Calculated properties

Within r²SCAN with spin–orbit coupling + a Boltzmann size-effect model, Pd2B [Pnnm] (averaged over orientations, single crystal with fully diffuse surfaces) (remark: not checked against measurements; its bulk resistivity comes from a calculation that missed its lab check) is found to have a 295 K resistivity of a square nanowire, 5 nm × 5 nm cross-section of 44.5 uOhm cm, a 295 K resistivity of a square nanowire, 10 nm × 10 nm cross-section of 28.9 uOhm cm, a 295 K resistivity of a square nanowire, 20 nm × 20 nm cross-section of 21.0 uOhm cm and a 295 K resistivity of a square nanowire, 50 nm × 50 nm cross-section of 16.4 uOhm cm.

wurtzite GaN alloyed with Lu at 8.33% of the cation sites ((0001)-oriented film at +3% biaxial strain, single Ga44Lu4N48 special quasirandom structure) was studied in r²SCAN+rVV10 (remark: not checked against measurements), where its stiffened longitudinal acoustic velocity along c equals 7.03 km s⁻¹.

A Ga atom (with a share of the trapped electrons; neighbours O at 1.82, 1.90 and 1.95 Å; nearest metal In at 2.71 Å; 1.67 Å from the defect) at an O vacancy (charge 0; the missing O was bonded to 1 In and 2 Ga; nearest metals In at 1.5 Å, Ga at 1.7 Å, Ga at 2.8 Å, Zn at 3.2 Å and Zn at 3.3 Å) in non-crystalline In–Ga–Zn oxide with [In]:[Ga]:[Zn] = 2:1:1 was studied in HSE06 on r²SCAN geometries (remark: such values missed their lab check; a learned potential made the glass), where its quadrupole interaction constant C_Q of the ⁷¹Ga nucleus equals -17.6 MHz and its ηQ equals 0.70.

Within r²SCAN + Landauer transport, the Σ5 (001) twist grain boundary in C11b WSi2 (remark: this method missed its lab check on pure metals' clean boundaries; a lower structure may exist; sensitive to the cell, as the crystal has few channels; may not be converged) is found to have a RA product of 18.6 fΩ m², an average electron reflection coefficient of 71.5 % and a Landauer conductance per unit area of 0.03842 ×10¹⁵ S/m².

Within HSE06-D3(BJ)//r²SCAN+rVV10, an inhibitor layer of p-toluidine (bound by toluidine + OH* → C7H8N* + H2O) on amorphous SiO2 with 4.1 OH per nm² (1.45 nm² cell) (remark: r2SCAN+rVV10 missed its lab check on layers' densities and losses; one patch of a glass that a learned potential made; the full layer is unfavourable at 200 °C and 100 Pa; the slab has a lower form; this layer may not form) is found to have an incremental reaction energy per molecule from 2.8 to 3.4 molecules per nm² of -0.01 eV and an incremental reaction energy per molecule from 3.4 to 4.1 molecules per nm² of 0.94 eV.

the gas-phase dissociative ionization e⁻ + TaF5(py) → TaF5⁺ + pyridine + 2 e⁻ (py: pyridine) was studied in r²SCAN-D4//ωB97X-D3(BJ) (remark: not checked against measurements), where its thermodynamic energy threshold E_thr at 0 K equals 14.75 eV.

Within hybrid DFT (HSE06), hydrogen interstitial (H_i) in a-In-Ga-Zn-O with In:Ga:Zn = 10:1:1 (177-atom model no. 6, EF = E_CBM, chemical potential from ½H2) (remark: a learned potential made the glass; the activation energy is too high, to judge by measurements) is found to have a combined formation (lowest) and long-range migration energy, E_f + Eb, in the +1 charge state of -0.18 eV.

Within one-shot HSE06 on r²SCAN+rVV10 orbitals and geometries, a free-standing (-111) film of 5 cation layers cut from monoclinic (P21/c) Hf0.5Zr0.5O2 (Hf and Zr in alternate planes, at -1.5% biaxial strain, bare) (remark: not checked against measurements; the k-mesh can miss a band edge) is found to have an EA (bulk band edge, higher-vacuum-level surface) of 2.61 eV and an electron affinity E_vac − EC (bulk EC, lower of the two faces' vacuum levels) of 2.57 eV.

a Si vacancy near the interface of pseudomorphic Si0.5Ge0.5 on Si(001) (4.9 Å into the Si0.5Ge0.5 from interface 1, at a site bonded to 2 Ge + 2 Si) was studied in DFT (r2SCAN) (remark: one site in one model; the same calculation in HSE06 missed its lab check), where its ε(0/-1) − E_VBM, Si0.5Ge0.5 equals 0.15 eV and its ε(-1/-2) − E_VBM, Si0.5Ge0.5 equals 0.39 eV.

an isolated W adatom on W(110) with 0.25 ML of Bi substituted into the surface layer was studied in RPBE (remark: not checked against measurements; the adatom is metastable, as it's lower once it enters or rearranges the surface; it may sink or react before it hops; the added element's arrangement is assumed), where its activation energy for adatom exchange with a surface atom equals 0.684 eV.

the gas-phase reaction InMe2(NEt2) → InMe2 + NEt2 was studied in PBE0-D3(BJ), where its In-L bond length in the reactant (L = leaving ligand, bound through N) equals 2.036 Å, its cumulative Wiberg-Mayer bond order of the leaving ligand to the remaining fragment equals 0.93, its relaxed force constant (1/compliance constant) of the scissile bond equals 271 N/m, its total Bader charge of the departing ligand in the reactant complex equals -0.56 e and its unrelaxed electronic dissociation energy equals 279 kJ mol⁻¹.

Within r²SCAN-D4//ωB97X-D3(BJ), dissociative ionization of gaseous GaCl3(OH2) by electron impact to give GaCl3 + H2O⁺ + 2 e⁻ (remark: not checked against measurements) is found to have a thermodynamic energy threshold E_thr at 0 K of 13.18 eV.

gaseous YH2(NH2) (name: amidodihydridoyttrium) was studied in CCSD(T)//ωB97X-D3(BJ) (remark: not checked against measurements), where its vertical ionization energy equals 9.13 eV, its AIE (cation rearranges) equals 6.96 eV, its EA (vertical) equals 0.30 eV, its adiabatic electron affinity (AEA) equals 0.65 eV and its anion vertical electron detachment energy (VEDE) equals 0.80 eV.

Within DFT (PBEsol), the band of the scissor of NH2 bonded to Si (2 modes per cell) at the reacting site before the step N-H* + SiMe2(NMe2)2 → N-SiMe(NMe2)2* + CH4 on β-Si3N4(0001) functionalized with NH2 at 6.0/nm² and NH at 6.0/nm² (cell area 1.5 nm²) (remark: not checked against measurements; rough, from few k-points) is found to have an infrared band strength per cell, summed over the two in-plane axes of 14 km/mol.

Within transition-state theory on ωB97M(2)//PBE0-D3(BJ), the gas-phase reaction Fe(acac)3 + NH3 → Fe(NH2)(acac)2 + Hacac (acac: acetylacetonato) (remark: not checked against measurements; the saddle lies below the separated products; a ground state's spin is unsure; a lower saddle may have been missed; the barrier from the reactants' complex may be much higher) is found to have a lg(k′/s⁻¹) at 200 °C and 100 Pa coreactant partial pressure, pseudo-first-order of -7.2, a lg(k′/s⁻¹) at 300 °C and 100 Pa coreactant partial pressure, pseudo-first-order of -5.6 and a lg(k′/s⁻¹) at 400 °C and 100 Pa coreactant partial pressure, pseudo-first-order of -4.4.

SiH3I adsorbed on Si-terminated IrSi(011) (axes b < a < c) was studied in RPBE//rev-vdW-DF2 (remark: the same calculation in rev-vdW-DF2 missed its lab check; some starts fell apart, so it may be short-lived), where its adsorption energy E_ads (negative = bound) equals 0.18 eV and its formation energy relative to SiH4(g), HI(g) and H2(g) equals -0.44 eV.